compound	symmetry	system	method	remark	result
Sc2AuTl	P4/mmm, tetragonal	-	PET-MAD-S 1.6 (machine-learned potential)	-	formation energy -0.6 eV/atom
Sc4SnSe3	Cmmm, orthorhombic	-	DFT-LDA	-	calculated band gap 0.0 eV
Ag15P4S16Cl3	I-43d	-1.5% biaxial strain in the (110) plane	HSE06 hybrid DFT	-	calculated band gap 2.5 eV
BeHgZn3Se5	C2, monoclinic	ordered Imm2 structure with 40% unlike-atom pairs	HSE06 hybrid DFT	-	calculated band gap 1.8 eV
bromide of Millon's base	P63/mmc, hexagonal	-	HSE06 hybrid DFT	-	calculated band gap 2.1 eV
Al3BAs3Sb	Amm2, orthorhombic	uniaxial [001] strain of -1%	r2SCANh	-	calculated smallest direct gap 1.494 eV
V2GaCl6	C2/m	-	N12	doubtful: it includes the strain energy of another functional's geometry	formation energy -1.0 eV/atom
Cd4MnPd5	P4/mmm, tetragonal	ISPIN = 1	GGA-PBEsol	-	volume 16 Å³/atom
TiIrCoPt	F-43m, cubic	-	DFT-LDA	-	formation energy -0.2 eV/atom
carbon disulfide	Cmce, orthorhombic	biaxially strained by -0.8% in the (001) plane	CAM-B3LYP	-	onset of strong absorption (10 per μm) 7.142 eV; reflectance at 589 nm 8.700 %; refractive index at 589 nm 1.837; extinction coefficient at 589 nm 0.000; refractive index at 193 nm 2.470; extinction coefficient at 193 nm 0.000
RuCoPbO6	P312	-0.75% uniaxial strain along [0001]	r2SCAN meta-GGA	-	volume 12 Å³/atom
C12H24N2Te2	P-1	-	DSH	-	calculated band gap 3.0 eV
TiW3S4Se4	P3m1, trigonal	-	GFN1-xTB (tight binding)	-	bulk modulus 56 GPa
InAl3As2Sb2	P3m1, trigonal	-	PET-MAD-S 1.6 (machine-learned potential)	-	volume 27 Å³/atom
Sc5MnPd4	P4/mmm, tetragonal	moments aligned ferromagnetically	PBEsol+SOC	-	net magnetic moment 0.1 μB/atom
1T-tantalum disulfide	P-3m1, trigonal	-	BEEF-vdW	-	bulk modulus 32 GPa